Calculated properties

According to DFT (r2SCAN), F on O's site next to Sc on Zr's site in monoclinic ZrO2 (P21/c) (charge 0, on the O site with 3 Zr at 2.05 to 2.16 Å, atom: F with 2 Zr at 2.16 to 2.28 Å, 1 Sc at 2.18 Å and 4 O at 2.53 to 2.77 Å, part of the defect) has a ground-state q_Bader(F) of -0.80 e.
According to r²SCAN on r²SCAN+rVV10 geometries, an F atom (in F4Mo; bonded to Mo, and to Al of the surface; F-Mo 2.17 Å, F-surface Al 1.79 Å; one of 2 alike) of reacted MoF6 (split into F4Mo (on Al and N) and 2 × F (on Al)) on clean (10-10) surface of AlN (coverage 1.08 per nm²) (remark: other products may be lower) has a Bader atomic charge q(F) in the electronic ground state of -0.78 e and a full span of initial-state F 1s XPS shifts within the set of like atoms (highest − lowest) of 0.05 eV.
At the r²SCAN on r²SCAN+rVV10 geometries level, an F atom (bonded to Xe) of intact adsorbed XeF2 on amorphous HfO2 with 6.7 F per nm² (coverage 0.84 per nm²) (remark: one small patch, and a learned potential made the glass; the surface is metastable, as it has a lower form; at best metastable, as a reacted form is lower) shows a Bader atomic charge q(F) in the electronic ground state of -0.55 e.